| Crystal | Space group | Theory | Result |
|---|---|---|---|
| blödite-type Na2Co(SO4)2·4H2O | - | r2SCAN+U | ⟨V_Bader⟩(Na) 8.7 Å^3; ⟨V_Bader⟩(Co) 9.4 Å^3; ⟨V_Bader⟩(H) 1.7 Å^3; ⟨V_Bader⟩(S) 3.6 Å^3; ⟨V_Bader⟩(O) 16.5 Å^3 |
| Y3Ir3Al | Cmcm | DFT-r2SCAN | ⟨V_Bader⟩(Y) 15.3 Å^3; ⟨V_Bader⟩(Ir) 29.7 Å^3; ⟨V_Bader⟩(Al) 9.3 Å^3 |
| SmPdTl | P-62m, #189 | DFT-r2SCAN | ⟨V_Bader⟩(Sm) 19.2 Å^3; ⟨V_Bader⟩(Pd) 23.4 Å^3; ⟨V_Bader⟩(Tl) 26.0 Å^3 |
| Ta2Nb5Co6 | R-3m, #166 | DFT-r2SCAN | ⟨V_Bader⟩(Ta) 15.7 Å^3; ⟨V_Bader⟩(Nb) 14.8 Å^3; ⟨V_Bader⟩(Co) 13.4 Å^3 |
| C13H12Br2N4OPb | P-1 | r2SCAN+rVV10 | ⟨V_Bader⟩(Pb) 23.6 Å^3; ⟨V_Bader⟩(C) 9.4 Å^3; ⟨V_Bader⟩(O) 16.2 Å^3; ⟨V_Bader⟩(N) 13.3 Å^3; ⟨V_Bader⟩(H) 6.2 Å^3; ⟨V_Bader⟩(Br) 40.6 Å^3 |
| C8H9BF5NS | P-1, #2 | r2SCAN+rVV10 | ⟨V_Bader⟩(C) 8.5 Å^3; ⟨V_Bader⟩(H) 6.7 Å^3; ⟨V_Bader⟩(B) 2.9 Å^3; ⟨V_Bader⟩(N) 9.8 Å^3; ⟨V_Bader⟩(S) 26.8 Å^3; ⟨V_Bader⟩(F) 15.3 Å^3 |
| RbNa2Te2 | P21/m, #11 | r2SCAN+rVV10 | ⟨V_Bader⟩(Rb) 33.2 Å^3; ⟨V_Bader⟩(Na) 11.1 Å^3; ⟨V_Bader⟩(Te) 62.0 Å^3 |
| C28H32B2N8O2S4U | P-1, #2 | r2SCAN+rVV10 | ⟨V_Bader⟩(S) 29.1 Å^3 |